First-principles data

r2SCAN run on Hf3VRh2 (P4/mmm) finished: magnitude of the spin contribution to the vanadium magnetic moment in the presence of SOC = 1.90 μ_B
r2SCAN+rVV10 run on Ce3Pt3Bi4 (I-43d) finished: magnitude of the spin contribution to the cerium magnetic moment in the presence of SOC = 0.78 μ_B
r2SCAN+U run on AgMnO2 (Cmcm) finished: maximum spin moment within an atomic sphere = 3.35 μ_B, total energy of the lowest non-AM ordering minus that of the lowest AM ordering = -7.9 meV per magnetic atom
r2SCAN+rVV10 run on CsAgYBr5 (C2/c) finished: ΔE(VB1–VB2) = 0.15 eV
r2SCAN run on CuAuAl (Ama2) finished: ρλ along the worst axis = 12.2 ×10⁻¹⁶ Ω m²
HSE06 run on KIn3Cr2O8(OH)6 (R-3m) finished: calculated energy gap = 4.1 eV
HSE06 run on AuRhSnSe3 (Cmcm) finished: calculated energy gap = 0.0 eV
r2SCAN run on Sc4Pd2CuAg (R-3m) finished: free-carrier plasma energy without interband screening = 5.38 eV, lowest plasmon frequency = 11.99 eV, plasmonic quality factor −ε1/ε2 at 633 nm = 0.69, total solar absorptance of an opaque surface = 39 %, visible light transmittance of a 10 nm film = 60 %, energy width ΔE of the hyperbolic window = 0.00 eV